Simulation summary

1. monoclinic Pd2Co2Ni2Si2Ge (space group #6): DFT-PBEsol volume 12.1 Å³/atom
2. cubic IrBiSe (space group #198), (0 0 1) facet, 6.3 Å slab: DFT-HSE06 calculated smallest direct gap 0.857 eV